Computed values

monoclinic (P21/c) HfO2 with Gd on 12.5% of the cation sites and compensating vacancies on 3.12% of the O sites, clamped to the polar phase's (111) plane at +2% biaxial strain, in its own lowest orientation, one quasi-random Hf28Gd4O62 cell by r2SCAN+rVV10 -> calculated density 10.047 g/cm3, effective polar optical phonon frequency 328 cm-1
Y-doped t-ZrO2 (P42/nmc, 6.25% cation substitution, 1.56% of O sites vacant for charge compensation, dopants filling successive cation planes normal to the polar-phase c axis), fully relaxed Zr30Y2O63 supercell by r2SCAN+rVV10 -> calculated density 6.040 g/cm3, effective polar optical phonon frequency 228 cm-1
monoclinic (P21/c) ZrO2 with Ge on 12.5% of the cation sites, stress-free, one quasi-random Zr28Ge4O64 cell by r2SCAN+rVV10 (remark: the monoclinic phase is strongly distorted) -> calculated density 5.798 g/cm3, effective polar optical phonon frequency 332 cm-1
Zn-doped tetragonal (P42/nmc) ZrO2 with Zn on 3.12% of cation sites and compensating vacancies on 1.56% of O sites, ε_xx = ε_yy = 0% referred to the polar phase's (001) plane, this phase's own lowest-energy orientation, one SQS realization, Zr31ZnO63 by r2SCAN+rVV10 -> calculated density 5.987 g/cm3, effective polar optical phonon frequency 205 cm-1
Y-doped tetragonal (P42/nmc) HfO2 with Y on 12.5% of cation sites and compensating vacancies on 3.12% of O sites, σ = 0, single SQS configuration, Hf28Y4O62 by r2SCAN+rVV10 (remark: the tetragonal cell is distorted, and is tetragonal only on average) -> calculated density 9.868 g/cm3
wurtzite AlN with Zn on 4.17% of the cation sites and Si on 4.17% of the cation sites, stress-free, one quasi-random Al44Zn2Si2N48 cell by r2SCAN+rVV10 -> calculated density 3.413 g/cm3, ω_eff,⊥ of the polar phonons (⊥ c) 671 cm-1, effective polar phonon frequency along c 618 cm-1
polar Pca2₁ orthorhombic HfO2, (111) thin film under -1% biaxial strain by r2SCAN+rVV10 -> calculated density 10.686 g/cm3, effective polar optical phonon frequency 320 cm-1
polar orthorhombic (Pca21) HfO2 with Be on 3.12% of the cation sites and compensating vacancies on 1.56% of the O sites, (001) film, equibiaxial strain -2%, one SQS realization, cell contents Hf31BeO63 by r2SCAN+rVV10 -> calculated density 10.542 g/cm3, effective polar optical phonon frequency 327 cm-1
Sc-doped tetragonal (P42/nmc) Hf0.5Zr0.5O2 with Sc on 6.25% of cation sites and compensating vacancies on 1.56% of O sites, ε_xx = ε_yy = 0% referred to the polar phase's (001) plane, this phase's own lowest-energy orientation, one SQS realization, Hf15Zr15Sc2O63 by r2SCAN+rVV10 -> calculated density 7.987 g/cm3, effective polar optical phonon frequency 176 cm-1
tetragonal (P42/nmc) HfO2 with Zr on 75% of the cation sites, stress-free, one quasi-random Zr24Hf8O64 cell by r2SCAN+rVV10 -> calculated density 7.207 g/cm3, effective polar optical phonon frequency 195 cm-1
Ti (space group P6_3/mmc), boron atoms inserted at random interstitial positions, N_defects/N_sites = 12.0/100 by DFT (PBEsol) (remark: the lattice partly rebuilt itself on relaxing; a cell changed shape, which a film might not allow) -> theoretical density 4.67 g/cm3, volume change relative to the perfect crystal with the same number of lattice sites (uncertainty at least 0.5 percentage points) 4.4 %
polar orthorhombic (Pca21) ZrO2 with V on 12.5% of the cation sites and compensating vacancies on 3.12% of the cation sites, stress-free, one quasi-random Zr27V4O64 cell by r2SCAN+rVV10 -> calculated density 5.658 g/cm3, effective polar optical phonon frequency 280 cm-1
Al3Ti (space group I4/mmm), randomly located aluminum vacancy defects (V_Al), 3.1 point defects per 100 sites of the D0₂₂ lattice, corresponding to 4% of the aluminum sites by DFT (PBEsol) -> theoretical density 3.36 g/cm3, volume change relative to the perfect crystal with the same number of lattice sites (uncertainty at least 0.5 percentage points) -0.6 %
polar orthorhombic (Pca21) HfO2 with Ba on 3.12% of the cation sites and compensating vacancies on 1.56% of the O sites, (111) film, equibiaxial strain 0%, one SQS realization, cell contents Hf31BaO63 by r2SCAN+rVV10 -> calculated density 10.377 g/cm3, effective polar optical phonon frequency 305 cm-1
TaN (space group P-6m2), randomly distributed C_N substitutional defects, concentration 12% on the nitrogen sublattice, 5.9 per 100 sites overall by DFT (PBEsol) -> theoretical density 15.1 g/cm3, volume change relative to the perfect crystal with the same number of lattice sites (uncertainty at least 0.5 percentage points) 0.6 %
wurtzite AlN with Sc on 25% of the cation sites, with the dopants filling adjacent basal planes in turn, stress-free, Al36Sc12N48 cell by r2SCAN+rVV10 -> calculated density 3.338 g/cm3, ω_eff,⊥ of the polar phonons (⊥ c) 618 cm-1, effective polar phonon frequency along c 575 cm-1
amorphous phase of Ta2O5, across 5 models of 105 atoms each by r2SCAN+rVV10 (remark: a learned potential made the glass) -> density 7.72 g/cm³
zinc- and hafnium-codoped wurtzite AlN, with 25% and 25% of cation sites occupied, respectively, σ = 0, single SQS configuration, Al24Zn12Hf12N48 by r2SCAN+rVV10 -> calculated density 6.249 g/cm3, ω_eff,⊥ of the polar phonons (⊥ c) 555 cm-1, effective polar phonon frequency along c 397 cm-1
monoclinic (P21/c) Hf0.5Zr0.5O2 with Y on 6.25% of the cation sites and compensating vacancies on 1.56% of the O sites, clamped to the polar phase's (111) plane at +1% biaxial strain, in its own lowest orientation, one quasi-random Hf15Zr15Y2O63 cell by r2SCAN+rVV10 (remark: the monoclinic phase is strongly distorted) -> calculated density 7.589 g/cm3, effective polar optical phonon frequency 242 cm-1
solid Ga(tBu-dad)I2, molecular solid, space group P21, 2 formula units in the primitive cell by rev-vdW-DF2 -> calculated density 2.012 g/cm3, unique-axis length 10.707 Å
solid Al(C9H15N2)(Me)2 (C9H15N2 has SMILES CC(C)(C)NCc1ccc[n-]1), molecular solid crystallizing in P21/c, primitive cell containing 4 formula units by rev-vdW-DF2 -> calculated density 1.095 g/cm3, unique-axis length 12.691 Å
tetragonal (P42/nmc) HfO2 with Y on 6.25% of the cation sites and F on 3.12% of the anion sites, stress-free, one quasi-random Hf30Y2O62F2 cell by r2SCAN+rVV10 (remark: the tetragonal cell is distorted, and is tetragonal only on average; the atoms moved further after the cell was relaxed, which leaves some stress) -> calculated density 10.192 g/cm3
polar orthorhombic (Pca21) Hf0.5Zr0.5O2 with Ca on 3.12% of the cation sites and compensating vacancies on 1.56% of the O sites, (111) film, equibiaxial strain +1%, one SQS realization, cell contents Zr16Hf15CaO63 by r2SCAN+rVV10 -> calculated density 7.898 g/cm3, effective polar optical phonon frequency 294 cm-1
WSi2 (space group I4/mmm), randomly placed C atoms on Si sites, 5.8 per 100 lattice sites, or 9% of the Si sites by DFT (PBEsol) (remark: many defects may have changed form on relaxing; some light atoms bonded to each other) -> theoretical density 10.0 g/cm3, volume change relative to the perfect crystal with the same number of lattice sites (uncertainty at least 0.5 percentage points) -1.8 %